Simulation summary

With r2SCAN+rVV10 with HSE06 band edges, we obtain for TmIn3(111) (Pm-3m)/NiBr2(0001) (R-3m) (remark: this method failed a lab check: a barrier's change between two metals on one substrate; 4f levels left out) a Schottky barrier Φn of 1.06 eV and a Schottky barrier Φp of 2.22 eV.